Calculated properties

[PBEsol] Ca₂PtCuAl₄ (Pm): near-Fermi-level density of states (DOS, window half-width ≈ 0.4 eV) = 0.392 states/eV per atom
[DD-PBE0] Pb₆CdTe₇ (I4/mmm), neutral Pb vacancy defect (v_Pb) (site 3 of 3), calculated in a cell of 28 atoms: calculated E_LUMO − E_HOMO = 0.000 eV
[MACE-MPA-0 (machine-learned potential)] Fe₂Pt₆Ni (Fmmm): VRH shear modulus G = 83.16 GPa, Young's modulus (Voigt–Reuss–Hill average) = 222.8 GPa, maximum zone-centre phonon frequency ω_max of the modelled cell = 244.5 cm⁻¹, ν (Hill average) = 0.340, polycrystalline longitudinal elastic wave velocity vl = 4.482 km s⁻¹, isotropic aggregate VS = 2.208 km s⁻¹
[PBEsol] Zr4FeCu3 (P4/mmm): total magnetic moment per atom = 0.06 μB per atom
[optPBE-vdW] ScNi2P2 (P-3m1), Zr substituting for Sc, 1 in 6 (remark: doubtful: it includes the strain energy of another functional's geometry): ΔE_sub = -0.03 eV
[r²SCAN] RbZnP (P6₃/mmc): mean atomic volume = 26.1 Å³/atom
[r²SCAN] YScZnIn (F-43m): near-Fermi-level density of states (DOS, window half-width ≈ 0.2 eV) = 0.682 states/eV per atom, mean magnitude of the group velocity on the Fermi surface = 3.412 10⁵ m/s
[HSE06] Sr₂AuN (R-3m): calculated bandgap energy = 1.20 eV